Computed values

According to r²SCAN+D3(BJ), ZnGa2SnO6 in P-3m1 has an E$_f$ of -1.82 eV per atom.
According to MACE-MPA-0 (machine-learned potential), Mg$_2$ZnO$_3$ in No. 12 has an E$_f$ of -2.37 eV per atom.